First-principles data

[vdW-DF2] NiVP2 (space group P63/mmc): density of states within about 0.2 eV of the Fermi level = 0.605 states/eV per atom